AsBi3O7 (P-1) was studied in HSE, where its calculated band gap equals 3.43 eV.